First-principles data

- monoclinic Ti3SiO8 (P2/m), biaxial ε_∥ = -1.2%, (001) plane: HSE03 calculated VBM–CBM gap 2.78 eV